With r²SCAN on HSE06 geometries, we obtain for a defect pair of a Si-for-Ga substitution and a Fe-for-Ga substitution in wurtzite GaN (P63mc, hexagonal) (charge +1, spin 5/2, about C1 symmetry, nucleus: Ga with 4 N at 1.94 to 1.96 Å, 3.18 Å from the atom with the most spin) (remark: the isotropic part lacks core polarization; in a test radical the isotropic part was over 25% off the all-electron value) an A_iso(⁶⁹Ga) of 7.07 MHz and an axial hyperfine coupling constant b of ⁶⁹Ga (with A∥ = a + 2b) of 1.14 MHz. Calculations on a defect pair of the O vacancy and a Li-for-Ga substitution in monoclinic Ga2O3 (charge +2, spin 1, on the Ga site with 4 O at a mean 1.84 Å and the O site with 3 Ga at a mean 1.91 Å, about Cs symmetry, nucleus: Ga with 4 O at 1.83 to 1.89 Å, 1.89 Å from the atom with the most spin, mean of 2 alike) with DD-PBE0 on HSE06 geometries (remark: the isotropic part lacks core polarization) yield an A_iso(⁶⁹Ga) of -36.3 MHz and an axial hyperfine coupling constant b of ⁶⁹Ga (with A∥ = a + 2b) of 0.61 MHz. With DD-PBE0 on HSE06 geometries, we obtain for Se on As's site next to interstitial H in zinc-blende GaAs (F-43m) (charge +1, spin 1/2, about C3v symmetry, nucleus: Ga with 1 H at 1.69 Å and 3 As at 2.42 Å, 3.45 Å from the atom with the most spin) (remark: this charge is never the stable one; the isotropic part lacks core polarization) an A_iso(⁶⁹Ga) of 336 MHz and an axial hyperfine coupling constant b of ⁶⁹Ga (with A∥ = a + 2b) of 75.6 MHz. Calculations on a defect pair of a Ga-for-Sn substitution and an Al-for-Sn substitution in rutile SnO2 (P42/mnm, tetragonal) (charge -1, spin 1/2, about Cs symmetry, nucleus: Ga with 6 O at 1.95 to 2.23 Å, part of the defect, 2.23 Å from the atom with the most spin) with r²SCAN on HSE06 geometries (remark: the isotropic part lacks core polarization; in a test radical the isotropic part was over 25% off the all-electron value) yield an A_iso(⁶⁹Ga) of -30.9 MHz and an axial hyperfine coupling constant b of ⁶⁹Ga (with A∥ = a + 2b) of -0.80 MHz. Calculations on a defect pair of the N vacancy and a Ga-for-Al substitution in w-AlN (charge -2, spin 1/2, about Cs symmetry, nucleus: Ga with 3 N at 2.03 to 2.06 Å, part of the defect, 2.75 Å from the atom with the most spin) with r²SCAN on HSE06 geometries (remark: the isotropic part lacks core polarization; in a test radical the isotropic part was over 25% off the all-electron value) yield an A_iso(⁶⁹Ga) of -38.7 MHz and an axial hyperfine coupling constant b of ⁶⁹Ga (with A∥ = a + 2b) of -14.5 MHz. With r²SCAN on HSE06 geometries, we obtain for a substitutional Ga atom in cubic diamond (C) (charge +1, spin 1, about C3v symmetry, nucleus: Ga with 4 C at 1.76 to 1.82 Å, part of the defect, 1.82 Å from the atom with the most spin) (remark: probably depends on the cell's size; the isotropic part lacks core polarization; in a test radical the isotropic part was over 25% off the all-electron value) an A_iso(⁶⁹Ga) of -101 MHz and an axial hyperfine coupling constant b of ⁶⁹Ga (with A∥ = a + 2b) of -28.0 MHz. With PBEsol on HSE06 geometries, we obtain for a defect pair of a Ta-for-Hf substitution and a Ga-for-Hf substitution in ordered Hf0.5Zr0.5O2 (Pc, monoclinic) (polar orthorhombic phase, Hf and Zr in alternate (001) planes, charge +1, spin 1/2, about C1 symmetry, nucleus: Ga with 6 O at 1.97 to 2.05 Å, part of the defect, 2.02 Å from the atom with the most spin) (remark: a lower, rearranged state exists; the isotropic part lacks core polarization) an A_iso(⁶⁹Ga) of -75.7 MHz and an axial hyperfine coupling constant b of ⁶⁹Ga (with A∥ = a + 2b) of 0.61 MHz. Calculations on Ga on Si's site next to interstitial H in 4H-SiC (P63mc) (4H polytype, charge -1, spin 1/2, on the quasi-cubic site of Si, about Cs symmetry, nucleus: Ga with 4 C at 1.99 to 2.01 Å, part of the defect, 2.42 Å from the atom with the most spin) with DD-PBE0 on HSE06 geometries (remark: this charge is never the stable one; the isotropic part lacks core polarization) yield an A_iso(⁶⁹Ga) of 75.0 MHz and an axial hyperfine coupling constant b of ⁶⁹Ga (with A∥ = a + 2b) of 3.93 MHz. Calculations on a defect pair of a Ga-for-Al substitution and a Cl-for-O substitution in sapphire (Al2O3) (charge 0, spin 1/2, about C1 symmetry, nucleus: Ga with 3 O at 1.90 to 2.03 Å and 1 Cl at 2.43 Å, part of the defect and with the most spin) with DD-PBE0 on HSE06 geometries (remark: this charge is never the stable one; the isotropic part lacks core polarization) yield an A_iso(⁶⁹Ga) of 8974 MHz and an axial hyperfine coupling constant b of ⁶⁹Ga (with A∥ = a + 2b) of 6.91 MHz.